Simulation summary

| compound | space group | case | theory | remark | result |
|---|---|---|---|---|---|
| V4InC2Sb | P-6m2 | Hg replacing In, on 1 of 4 sublattice sites | PBEsol+DMFT | - | largest lasting moment of a d shell in the paramagnet 0.262 μB; largest instantaneous moment of a d shell 1.827 μB |
| FeRh2Al8 | Immm | (001) surface plane, 5.3 Å slab | PBEsol+DMFT | not the ground state | largest lasting moment of a d shell in the paramagnet 0.531 μB; largest instantaneous moment of a d shell 1.827 μB; mass enhancement of the quasiparticles 1.283 |
| ScNbGe | I4/mmm | (001) surface, 14.8 Å film | PBEsol+DMFT | - | largest lasting moment of a d shell in the paramagnet 0.122 μB; largest instantaneous moment of a d shell 1.723 μB; mass enhancement of the quasiparticles 1.045 |
| RbRuCl6 | R-3m | - | PBEsol+DMFT | - | largest lasting moment of a d shell in the paramagnet 2.355 μB; largest instantaneous moment of a d shell 2.693 μB |
| AlB2-type TiB2 | - | P replacing B, on 1 of 16 sublattice sites | PBEsol+DMFT | - | largest lasting moment of a d shell in the paramagnet 0.095 μB; largest instantaneous moment of a d shell 1.564 μB |
| Mn2AsSb | P-6m2 | Bi substituting for Sb, 11.1% Bi | PBEsol+DMFT | - | largest lasting moment of a d shell in the paramagnet 2.745 μB; largest instantaneous moment of a d shell 3.074 μB |
| Fe2P2O7 | P21/c | neutral O vacancy (site 1 of 4), 44-atom cell | PBEsol+DMFT | - | largest lasting moment of a d shell in the paramagnet 3.882 μB; largest instantaneous moment of a d shell 3.897 μB |
| WRu3 | I4/mmm | (100) surface plane, 3.8 Å slab | PBEsol+DMFT | - | largest lasting moment of a d shell in the paramagnet 0.238 μB; largest instantaneous moment of a d shell 1.585 μB; mass enhancement of the quasiparticles 1.242 |
| FePt3 | P4/mmm | W replacing Fe, on 1 of 8 sublattice sites | PBEsol+DMFT | - | largest lasting moment of a d shell in the paramagnet 2.968 μB; largest instantaneous moment of a d shell 3.097 μB |
| K2MnSe2 | Ibam | neutral vacancy on the K sublattice, 30 atoms/cell | PBEsol+DMFT | not the ground state | largest lasting moment of a d shell in the paramagnet 4.713 μB; largest instantaneous moment of a d shell 4.744 μB |
| Fe2CoGe | F-43m | - | PBEsol+DMFT | - | largest lasting moment of a d shell in the paramagnet 2.490 μB; largest instantaneous moment of a d shell 2.706 μB |
| NbRhNi4 | F-43m | - | PBEsol+DMFT | - | largest lasting moment of a d shell in the paramagnet 0.153 μB; largest instantaneous moment of a d shell 1.747 μB |
| PtPdAgGa | P4mm | - | PBEsol+DMFT | - | largest lasting moment of a d shell in the paramagnet 0.014 μB; largest instantaneous moment of a d shell 0.673 μB |
| WCr4Al | F-43m | neutral He interstitial, 24-atom cell | PBEsol+DMFT | - | largest lasting moment of a d shell in the paramagnet 0.173 μB; largest instantaneous moment of a d shell 1.934 μB |
| Ag2Cr3TaS8 | R-3m | neutral Ag antisite on the S site (next to 1 Ag and 3 Cr), 28 atoms/cell | PBEsol+DMFT | - | largest lasting moment of a d shell in the paramagnet 3.129 μB; largest instantaneous moment of a d shell 3.370 μB |
| SnZnCrSe4 | Imma | - | PBEsol+DMFT | - | largest lasting moment of a d shell in the paramagnet 3.619 μB; largest instantaneous moment of a d shell 3.793 μB |
| Co2Pt2Ni3 | R-3m | - | PBEsol+DMFT | - | largest lasting moment of a d shell in the paramagnet 1.590 μB; largest instantaneous moment of a d shell 1.891 μB; mass enhancement of the quasiparticles 4.018 |
| La2Rh4NiAs3 | C222 | - | PBEsol+DMFT | - | largest lasting moment of a d shell in the paramagnet 0.319 μB; largest instantaneous moment of a d shell 1.217 μB |
| NbRhCo4 | F-43m | neutral vacancy on the Co sublattice, 24 atoms/cell | PBEsol+DMFT | - | largest lasting moment of a d shell in the paramagnet 0.740 μB; largest instantaneous moment of a d shell 1.755 μB |
| Cr2Pd2C | - | (10-11)-oriented slab, ≈7-Å-thick layer with the outermost Cr substituted by Fe, indices in the ordered crystal's lattice basis | PBEsol+DMFT | - | largest lasting moment of a d shell in the paramagnet 1.978 μB; largest instantaneous moment of a d shell 2.419 μB; mass enhancement of the quasiparticles 2.289 |
| Y2CoAg | P4/mmm | - | PBEsol+DMFT | - | largest lasting moment of a d shell in the paramagnet 0.501 μB; largest instantaneous moment of a d shell 1.504 μB |
| AlB2 | P6/mmm | Mn replacing Al, on 1 of 24 sublattice sites | PBEsol+DMFT | - | largest lasting moment of a d shell in the paramagnet 1.915 μB; largest instantaneous moment of a d shell 2.593 μB |
| Mn4IrCoSi2 | P-4m2 | - | PBEsol+DMFT | - | largest lasting moment of a d shell in the paramagnet 2.764 μB; largest instantaneous moment of a d shell 3.087 μB |
| Hf2CoNi6 | C2/m | (001) surface, 11.9 Å film | PBEsol+DMFT | - | largest lasting moment of a d shell in the paramagnet 0.463 μB; largest instantaneous moment of a d shell 1.480 μB; mass enhancement of the quasiparticles 1.608 |